triclinic Li6Nb2PO6 (P1), pair in the middle configuration; SevenNet-l3i5 (machine-learned potential); interaction energy of the pair (negative for attraction) 0.208 eV